Q: What does a learned potential give for a-(Al2O3)0.439(SiO2)0.561?
A: The density is 2.610 g/cm³, the number density is 77.68 atoms/nm³ and the mean coordination of the cations is 4.231.

Task: estimate the r2SCAN+rVV10 result for a-Zr0.6Hf0.4O1.41N0.4 (remark: a learned potential made the glass).
Answer: density 7.331 g/cm³, Young's modulus 164 GPa, mean coordination of the cations 6.30, mean bond length 2.140 Å and formation energy -3.22 eV/atom

Q: What does r2SCAN with HSE06's shift give for a-SiO2–Na2O (87 mol% SiO2, 13 mol% Na2O) (remark: a learned potential made the glass)?
A: The calculated Tauc gap is 6.47 eV and the refractive index at 633 nm is 1.465.

Q: What does r2SCAN meta-GGA give for Co50Fe23W13B14 metallic glass (at.%) (remark: a learned potential made the glass)?
A: The density is 10.19 g/cm³, the mean coordination is 12.2, the mean bond length is 2.502 Å and the formation energy is 0.122 eV/atom.

Task: estimate the r2SCAN+rVV10 result for a-Sb5Te35Se60 (at.%) (remark: a learned potential made the glass).
Answer: density 4.994 g/cm³, Young's modulus 16.3 GPa, mean coordination 2.16, mean bond length 2.572 Å and formation energy 0.0681 eV/atom

Task: estimate the r2SCAN+rVV10 result for amorphous Si57La43 oxide (remark: a learned potential made the glass).
Answer: density 4.333 g/cm³, Young's modulus 74.4 GPa, mean coordination of the cations 5.40, mean bond length 2.142 Å and formation energy -3.37 eV/atom

Task: estimate the r2SCAN with HSE06's shift result for a-Ge22Te52Se26 (at.%) (remark: a learned potential made the glass).
Answer: refractive index at 1550 nm 3.596

Task: estimate the r2SCAN with HSE06's shift result for a-Sb5Se11S84 (at.%) (remark: a learned potential made the glass).
Answer: refractive index at 1550 nm 2.205

Task: estimate the r2SCAN meta-GGA result for a-Si0.63Ca0.37O0.62N0.67 (remark: a learned potential made the glass).
Answer: static dielectric constant 10.3

Q: What does r2SCAN with HSE06's shift give for a-SnO2–In2O3 (80.2 mol% SnO2, 19.8 mol% In2O3) (remark: a learned potential made the glass)?
A: The refractive index at 633 nm is 2.094.

Task: estimate the r2SCAN+rVV10 result for a-Si79N11H10 (ρ = 2.235 g/cm³) (remark: a learned potential made the glass).
Answer: Young's modulus 106 GPa, mean coordination 3.87, mean bond length 2.255 Å, formation energy 0.0688 eV/atom and pressure -1.0 GPa

Q: What does r2SCAN+rVV10 give for a-Si0.61Y0.39O0.69N0.74 (remark: a learned potential made the glass)?
A: The density is 3.884 g/cm³, the Young's modulus is 131 GPa, the mean coordination of the cations is 4.95, the mean bond length is 2.046 Å and the formation energy is -2.32 eV/atom.

Task: estimate the r2SCAN with HSE06's shift result for amorphous In32Zn31Sn24Zr13 oxide (remark: a learned potential made the glass).
Answer: refractive index at 633 nm 2.098

Task: estimate the r2SCAN+rVV10 result for a-(HfO2)0.71(Ta2O5)0.161(Al2O3)0.129 (remark: a learned potential made the glass).
Answer: density 8.178 g/cm³, Young's modulus 140 GPa, mean coordination of the cations 5.97, mean bond length 2.033 Å and formation energy -3.44 eV/atom

Q: What does r2SCAN meta-GGA give for a-Y2O3–Al2O3 (59 mol% Y2O3, 41 mol% Al2O3) (remark: a learned potential made the glass)?
A: The static dielectric constant is 14.0.

Task: estimate the r2SCAN+rVV10 result for a-(SnO2)0.55(GeO2)0.29(ZnO)0.16 (remark: a learned potential made the glass).
Answer: density 5.713 g/cm³, Young's modulus 106 GPa, mean coordination of the cations 5.22, mean bond length 1.990 Å and formation energy -1.70 eV/atom

Task: estimate the r2SCAN meta-GGA result for a-(Al2O3)0.482(B2O3)0.304(SiO2)0.214 (remark: a learned potential made the glass).
Answer: static dielectric constant 6.17

Task: estimate the r2SCAN meta-GGA result for a-(In2O3)0.342(SnO2)0.376(SiO2)0.282 (remark: a learned potential made the glass).
Answer: static dielectric constant 12.8

Task: estimate the r2SCAN+rVV10 result for amorphous In80Ge20 oxide (remark: a learned potential made the glass).
Answer: density 6.393 g/cm³, Young's modulus 95.8 GPa, mean coordination of the cations 5.42, mean bond length 2.098 Å and formation energy -1.78 eV/atom

Q: What does r2SCAN+rVV10 give for a-Hf0.44Si0.31La0.25O1.29N0.39 (remark: a learned potential made the glass)?
A: The density is 6.798 g/cm³, the Young's modulus is 116 GPa, the mean coordination of the cations is 5.67, the mean bond length is 2.157 Å and the formation energy is -3.04 eV/atom.

Q: What does r2SCAN+rVV10 give for a-(ZnO)0.473(Al2O3)0.229(In2O3)0.198(Ga2O3)0.099 (remark: a learned potential made the glass)?
A: The density is 5.178 g/cm³, the Young's modulus is 114 GPa, the mean coordination of the cations is 4.73, the mean bond length is 1.975 Å and the formation energy is -2.20 eV/atom.

Task: estimate the r2SCAN meta-GGA result for a-HfO2–SiO2–Al2O3–TeO2 (80 mol% HfO2, 9.2 mol% SiO2, 2.6 mol% Al2O3, 8.2 mol% TeO2) (remark: a learned potential made the glass).
Answer: static dielectric constant 17.3

Q: What does r2SCAN with HSE06's shift give for a-(In2O3)0.421(Ga2O3)0.167(ZnO)0.254(SnO2)0.159 (remark: a learned potential made the glass)?
A: The refractive index at 633 nm is 2.083.

Task: estimate the r2SCAN with HSE06's shift result for a-(SnO2)0.76(Ga2O3)0.094(In2O3)0.076(ZnO)0.07 (remark: a learned potential made the glass).
Answer: calculated Tauc gap 2.41 eV and refractive index at 633 nm 2.038